formula, case, functional, remark, result
free pair of neutral cadmium and lanthanum atoms, "lowest electronic state found, relative to the separated-atom limit", scalar-relativistic r²SCAN, not checked against measurements; r2SCAN's free La atom has a configuration that isn't the lowest in CCSD(T), potential energy of interaction with the atoms 1.1 Å apart 182.1 eV; potential energy of interaction with the atoms 1.2 Å apart 119.1 eV; potential energy of interaction with the atoms 1.3 Å apart 79.94 eV; potential energy of interaction with the atoms 1.4 Å apart 54.72 eV; potential energy of interaction with the atoms 1.5 Å apart 37.98 eV; potential energy of interaction with the atoms 1.6 Å apart 26.49 eV
free pair of neutral potassium and silver atoms, "lowest electronic state found, relative to the separated-atom limit", scalar-relativistic LDA, not checked against measurements, potential energy of interaction with the atoms 0.25 Å apart 9315.2 eV; potential energy of interaction with the atoms 0.3 Å apart 6214.9 eV; potential energy of interaction with the atoms 0.35 Å apart 4217.7 eV; potential energy of interaction with the atoms 0.4 Å apart 2945.2 eV; potential energy of interaction with the atoms 0.45 Å apart 2126.4 eV; potential energy of interaction with the atoms 0.5 Å apart 1575.6 eV
free pair of neutral helium and osmium atoms, "lowest electronic state found, relative to the separated-atom limit", scalar-relativistic MP2, not checked against measurements, potential energy of interaction with the atoms 0.1 Å apart 9336.7 eV; potential energy of interaction with the atoms 0.125 Å apart 6374.7 eV; potential energy of interaction with the atoms 0.15 Å apart 4547.2 eV; potential energy of interaction with the atoms 0.2 Å apart 2515.2 eV; potential energy of interaction with the atoms 0.25 Å apart 1527.9 eV; potential energy of interaction with the atoms 0.3 Å apart 999.6 eV
free pair of neutral carbon and cadmium atoms, "lowest electronic state found, relative to the separated-atom limit", scalar-relativistic MP2, not checked against measurements, potential energy of interaction with the atoms 1 Å apart 44.78 eV; potential energy of interaction with the atoms 1.1 Å apart 28.63 eV; potential energy of interaction with the atoms 1.2 Å apart 18.27 eV; potential energy of interaction with the atoms 1.3 Å apart 11.59 eV; potential energy of interaction with the atoms 1.4 Å apart 6.968 eV; potential energy of interaction with the atoms 1.5 Å apart 3.929 eV
an isolated pair of neutral Ba and Pt atoms, "lowest electronic state found, relative to the separate atoms", scalar-relativistic Hartree-Fock, not checked against measurements, potential energy of interaction with the atoms 0.9 Å apart 559.3 eV; potential energy of interaction with the atoms 1 Å apart 350.1 eV; potential energy of interaction with the atoms 1.1 Å apart 219.6 eV
an isolated pair of neutral Cr and Br atoms, "lowest electronic state found, relative to the separate atoms", scalar-relativistic MP2, "not checked against measurements; less sure, as one determinant describes the pair poorly", potential energy of interaction with the atoms 1.1 Å apart 72.35 eV
free pair of neutral aluminum and calcium atoms, "lowest electronic state found, relative to the separated-atom limit", scalar-relativistic PBE0, not checked against measurements, potential energy of interaction with the atoms 0.45 Å apart 854.2 eV; potential energy of interaction with the atoms 0.5 Å apart 631.4 eV; potential energy of interaction with the atoms 0.6 Å apart 371.6 eV; potential energy of interaction with the atoms 0.7 Å apart 238.7 eV; potential energy of interaction with the atoms 0.8 Å apart 164.1 eV; potential energy of interaction with the atoms 0.9 Å apart 115.3 eV
free pair of neutral scandium and barium atoms, "lowest electronic state found, relative to the separated-atom limit", scalar-relativistic r²SCAN, not checked against measurements, potential energy of interaction with the atoms 0.25 Å apart 11690.8 eV; potential energy of interaction with the atoms 0.3 Å apart 7513.2 eV; potential energy of interaction with the atoms 0.35 Å apart 5077.2 eV; potential energy of interaction with the atoms 0.4 Å apart 3579.9 eV; potential energy of interaction with the atoms 0.45 Å apart 2613.3 eV; potential energy of interaction with the atoms 0.5 Å apart 1926.8 eV